Computed values

According to DFT (r2SCAN), orthorhombic ScAlN2 (Pmc21) has a powder d of 5.58 pm/V, a largest d with pump and harmonic polarised alike of 6.92 pm/V and a Miller ratio of 0.067 pm/V.
According to HSE06+SOC, electrons in YBiV2O8 (I-4m2) has a Seebeck coefficient at 900 K (doping 1e+18 per cm³) of -773 μV/K, a Seebeck coefficient at 900 K (doping 1e+19 per cm³) of -574 μV/K, a Seebeck coefficient at 900 K (doping 1e+20 per cm³) of -376 μV/K and a Seebeck coefficient at 900 K (doping 1e+21 per cm³) of -180 μV/K.
According to DFT (r2SCAN), monoclinic Ir2O2F3 (C2/c) (remark: may be too low, without LO-TO splitting) has a highest phonon frequency of 785 cm-1.
At the DFT (r2SCAN) level, monoclinic La2Cu2O5 (C2/m) shows a mean phonon frequency (La) of 136 cm-1, a mean phonon frequency (Cu) of 213 cm-1 and a mean phonon frequency (O) of 363 cm-1.
According to DFT (r2SCAN), monoclinic copper niobate (at 300 K) has a lattice thermal conductivity within one 100 nm grain (a) of 4.4 W/(m K), a lattice thermal conductivity within one 100 nm grain (b) of 2.2 W/(m K) and a lattice thermal conductivity within one 100 nm grain (c) of 2.7 W/(m K).
At the r2SCAN+U level, rutile-type nickel fluoride shows an energy above hull of 0.0 meV/atom and a density of 4.81 g/cm³. Experimentally, it has a density of 4.72 g/cm³ (pycnometry in benzene).
At the DFT (r2SCAN) level, cubic Ni2Zn3Ge (Fd-3m) shows a superconducting temperature at other mu star (0.10) of 0.17 K and a superconducting temperature at other mu star (0.16) of 0.00 K.
At the DFT (r2SCAN) level, monoclinic La2O(CN2)2 (C2/c) shows a static dielectric constant of 14.0.
At the r2SCAN+U and PBEsol+U level, monoclinic CoAl4B2O10 (P21/c) shows a static dielectric constant of 9.3.
According to DFT (r2SCAN), orthorhombic aluminum oxyfluoride (Pnma) has an electronic permittivity of 2.40, an ionic permittivity of 4.00, a refractive index of 1.55, a birefringence of 0.014, a reflectance below the gap of 0.046 and an electronic polarisability of 2.34 Å³ per formula unit.
At the r2SCAN+rVV10 level, trigonal CoN2F2 (P-3m1) shows a mean on site force constant (Co) of 199 N/m, a mean on site force constant (N) of 808 N/m and a mean on site force constant (F) of 113 N/m.
According to r2SCAN+SOC, holes in PbS (Pm-3m) (remark: The undoped crystal's own electrons and holes change the coefficient by 10 μV/K or more up to 10²¹ per cm³ at 300 K, up to 10²¹ at 600 K and up to 10²¹ at 900 K, and the second set's often at heavier doping and lower temperature too. Those values hang on the overlap, and on giving electrons and holes the same relaxation time. r2SCAN can close a real gap. HSE06 gives these bands no gap) has a Seebeck coefficient at 600 K (doping 1e+18 per cm³) of 70 μV/K, a Seebeck coefficient at 600 K (doping 1e+19 per cm³) of 70 μV/K, a Seebeck coefficient at 600 K (doping 1e+20 per cm³) of 71 μV/K and a Seebeck coefficient at 600 K (doping 1e+21 per cm³) of 73 μV/K.